Calculations on B on C's site next to Ga on Si's site in 4H-SiC (P63mc) (4H polytype, charge -1, spin 1/2, on the hexagonal site of Si and the quasi-cubic site of C, about Cs symmetry, nucleus: Ga with 3 C at 1.98 Å and 1 B at 2.12 Å, part of the defect, 2.12 Å from the atom with the most spin) with r2SCAN on HSE06 geometries yield an e²qQ/h for ⁶⁹Ga of 35.4 MHz and a local spin population from Voronoi analysis of 0.142 electrons.

Calculations on the reaction Cr(acac)3* → Cr vacancy + Cr(acac)3(g) at a top Cr atom (originally bonded to 5 F) on fivefold site on the (01$\bar{1}$2) surface of CrF$_{3}$ (A = 1.27 nm² per surface cell) with RPBE//r2SCAN+rVV10 (remark: not checked against measurements; a state may be metastable; crowded by its periodic images; includes a rearrangement of the surface; its electronic state is in doubt) yield an E$_{des}$ of the etch product of -0.25 eV.

Calculations on the reaction Ge-S + H2S → Ge-SH + H-S of one molecule with one Ge-S bond in non-crystalline GeS$_{2}$ (at a typical Ge–S–Ge linkage of 106°, breaking bond 2.22 Å, target Ge bonded to 4 S, leaving S to 2 Ge) with r2SCAN+rVV10 (remark: barely checked against measurements; a learned potential made the glass; probably about 0.2 eV too low, to judge by coupled cluster on molecules) yield an energy of the transition state with respect to the separated reactants (free molecule and glass) of 1.00 eV and an energy barrier relative to the most stable pre-reaction complex at the bond of 1.42 eV.

With LC-ωPBE-D3(BJ)/SMD//B3LYP-D4 with no outer waters, we obtain for the aqueous conversion of [WO(C7H4O3)(OH)2(H2O)] (distorted octahedral, singlet, ligand bound by 1 carboxyl O and 1 phenolic O) to [WO2(C7H5O3)(OH)(H2O)] (octahedral, singlet, ligand bound by 1 carboxyl O and 1 phenolic O, protonated at carboxyl O) (balanced by liquid water; ligand, in any protonation state: salicylate) (remark: not checked against measurements) a standard Gibbs energy change at 25 °C of -4.7 kJ mol⁻¹.

Calculations on the vapor-phase ligand metathesis of SiH$_{3}$N(CH$_{3}$)$_{2}$ with TiCl$_{4}$ giving SiH$_{2}$ClN(CH$_{3}$)$_{2}$ and TiHCl$_{3}$ with transition-state theory with Eckart tunneling on ωB97M-V//ωB97X-D3(BJ) (remark: not checked against measurements) yield a log10 rate constant (cm3 molecule-1 s-1, 100 °C, high-P limit) of -23.2, a log10 rate constant (cm3 molecule-1 s-1, 200 °C, high-P limit) of -21.7, a log10 rate constant (cm3 molecule-1 s-1, 300 °C, high-P limit) of -20.7 and a log10 rate constant (cm3 molecule-1 s-1, 400 °C, high-P limit) of -19.9.

Calculations on an O atom (bonded to 1 In, 1 Ga and 1 Zn at 1.84 to 2.13 Å) in amorphous InGaZnO_x (In/Ga/Zn molar ratio 1/2/1) (quenched sample no. 5, free of defects) with HSE06 on r2SCAN geometries (remark: such values missed their lab check; a learned potential made the glass) yield a NQCC C_Q for ¹⁷O of 4.88 MHz.

Calculations on V on Si's site in diamond cubic Si (Fd-3m) (charge -1, 2 unpaired electrons) with r2SCAN + T-matrix (remark: not checked against measurements; leaves out scattering by the defect's spin or reorientation) yield a lowest resonant phonon-scattering frequency, sharp or broad, from the scattering phase shifts of 3.2 THz.

Calculations on a K atom occupying a Mo lattice site in 2H-molybdenum diselenide (P6$_{3}$/mmc, no. 194) with DFT-HSE06 (remark: a less sure level) yield a zero-phonon transition energy for hole capture by the q = -2 defect of 0.79 eV, a Franck-Condon shift d$_{FC}$ for capture of a hole by a center of charge -2 of 0.04 eV, a luminescence peak if a centre of charge -2 captures a hole radiatively of 0.74 eV and a PL band width W(300 K) for hole capture by the -2 state of 0.11 eV.

Calculations on SiCl$_{4}$* dissociation to SiCl$_{3}$* + Cl* over I-precovered (5.9 nm⁻²), Si-terminated C54-TiSi$_{2}$(111) (lateral cell area: 1.36 nm²) with RPBE//rev-vdW-DF2 (remark: the layer has a lower arrangement that the search missed; the barrier may be too high, as the path starts above the reactants' lowest state; the layer rearranges into a higher form than its reference, and a lower one may exist; DFT didn't follow the whole path) yield a transition-state energy relative to the gas-phase reactant of 3.06 eV and a change in transition-state energy from the clean surface, with both energies relative to the gas of 1.93 eV.

With harmonic transition-state theory on optB88-vdW//rev-vdW-DF2, we obtain for the reaction Ru(dmbd)(CO)3* → Ru(CH3C(CH2)C(CH2)CH2)(CO)3* + H* on Al-terminated RuAl(100) precovered with 14.9 Al per nm² (1.61 nm² cell, dmbd: 2,3-dimethylbutadiene) (remark: the same calculation in rev-vdW-DF2 missed its lab check on clean surfaces' barriers; the surface itself rearranges; an adsorbed state may be short-lived; the barrier may be far too high, as the path may not begin at the reactant's lowest pose; the layer is metastable; DFT didn't follow the whole path; may be too fast, as any rise to the separated fragments isn't counted) a log10 of the forward rate constant in s⁻¹ at 200 °C of -2.2, a log10 of the forward rate constant in s⁻¹ at 300 °C of 0.4 and a log10 of the forward rate constant in s⁻¹ at 400 °C of 2.2.

Calculations on TaCl5 adsorbed on Al-terminated Al3Ta(110) precovered with 17.2 H per nm² (1.4 nm² cell) with r2SCAN+rVV10//rev-vdW-DF2 (remark: the same calculation in rev-vdW-DF2 missed its lab check on clean surfaces; the surface itself rearranges; it may split as it lands; the search may have missed a lower arrangement of the layer; may include a further rebuilding of the surface; it binds differently on the clean surface) yield a shift in adsorption energy vs. the clean surface (positive if weaker) of 0.76 eV.

Calculations on Co at the fcc Ir Σ7 (321)[$\bar{1}$11] symmetric tilt GB (Ir substitutional site, 1.4 Å off the boundary plane, 1 solute/0.83 nm²) with DFT-r2SCAN (remark: this method missed its lab check) yield a segregation energy relative to a substitutional site in bulk Ir (negative = favorable segregation) of 0.10 eV.

Calculations on Sn$_{5}$Cu$_{6}$ (C2/c, no. 15) (η′-phase structure, axes b < c < a, β = 98°, in shear on (110) along [1-10], other stresses relaxed) with RPBE (remark: not checked against measurements; earlier instabilities weren't tested) yield a shear strain (engineering) at peak stress of 17.5 %.

Calculations on an O atom (neighbours Ga at 1.83 Å (which has 4 O), Zn at 1.96 Å (4 O), In at 2.10 Å (5 O)) in amorphous InGaZnO_x (In/Ga/Zn molar ratio 4/2/3) (quenched sample no. 6, free of defects, convolved with a 1 eV broadening function, energies calibrated on the observed peak of ZnO) with r2SCAN with half a core hole (remark: such values missed their lab check; a learned potential made the glass) yield an E$_{onset}$ (O K-edge, σ = 0.25 Mb) of 531.93 eV, a centre of gravity of the oxygen K-edge X-ray absorption spectrum over 528–548 eV of 538.75 eV, a photon energy of the 1st of 4 absorption maxima at the oxygen K edge of 535.3 eV, an energy of the 2nd of 4 peaks in the O K-edge XANES of 538.2 eV, an O K-edge absorption peak energy (3rd of 4 peaks) of 540.8 eV and an energy of the 4th of 4 peaks in the oxygen K-edge X-ray absorption spectrum of 545.1 eV.

Calculations on the W-vacancy pair (W$_{\mathrm{Hf}}$–V$_{\mathrm{Hf}}$) in monoclinic hafnium oxide (spin state with total moment 1 μB for defect charge -1 and 0 μB for defect charge -2) with DD-r2SCAN (remark: one charge is never the lowest (negative U); such barriers missed their lab check, and real ones can be far lower) yield a classical barrier for electron capture at charge state -1 (configuration-coordinate diagram) of 1.63 eV and a Marcus activation energy for electron capture by the defect in charge state -1 of 1.39 eV.

Calculations on the gas-phase reaction Ir(C5Me5)(CO)2 → Ir(CO)2 + C5Me5 with a collision-limit estimate on r2SCAN-D4//PBE0-D3(BJ) (remark: not checked against measurements; spin-orbit coupling is treated only roughly) yield a log10 of an upper bound on the high-pressure rate constant in s⁻¹ at 200 °C of -22.3, a log10 of an upper bound on the high-pressure rate constant in s⁻¹ at 300 °C of -15.1 and a log10 of an upper bound on the high-pressure rate constant in s⁻¹ at 400 °C of -10.0.